CuReO4 [I41cd] | r2SCAN | average QTAIM charge of Cu 1.01 e | average QTAIM charge of Re 2.87 e | average QTAIM charge of O -0.97 e
tetragonal BaFeI$_{4}$ [I4$_{1}$22] | r2SCAN+U+rVV10 | average QTAIM charge of Ba 1.53 e | average QTAIM charge of Fe 1.05 e | average QTAIM charge of I -0.64 e
MgTa2N3 [P63/mcm] | r2SCAN | average QTAIM charge of Mg 1.73 e | average QTAIM charge of Ta 1.96 e | average QTAIM charge of N -1.89 e
cubic Rb$_{2}$KAlH$_{6}$ [Fm-3m] | r2SCAN | average QTAIM charge of Rb 0.81 e | average QTAIM charge of K 0.77 e | average QTAIM charge of Al 2.35 e | average QTAIM charge of H -0.79 e
Ra2Yb(BO3)2 [C2/m] | r2SCAN | average QTAIM charge of Ra 1.62 e | average QTAIM charge of Yb 1.68 e | average QTAIM charge of B 2.38 e | average QTAIM charge of O -1.61 e
rhombohedral YCuZn$_{6}$ [R-3m] | r2SCAN | average QTAIM charge of Y 1.64 e | average QTAIM charge of Cu -0.28 e | average QTAIM charge of Zn -0.23 e
cubic MoFe$_{4}$Ru [F-43m] | r2SCAN | average QTAIM charge of Mo 0.60 e | average QTAIM charge of Fe -0.02 e | average QTAIM charge of Ru -0.50 e
tetragonal BaSrBiF$_{2}$ [I4mm] | r2SCAN+rVV10 | average QTAIM charge of Ba 1.49 e | average QTAIM charge of Sr 1.58 e | average QTAIM charge of Bi -1.33 e | average QTAIM charge of F -0.87 e